DFT results

SevenNet-0 (machine-learned potential) run on TaSb3O8F4 in Fmmm (remark: doubtful: the cell and its end members may not have kept one structure) finished: energy of mixing ΔE_mix (reference states: TaO2F and SbO2F, both in space group P42/mmc) = -22.33 meV per atom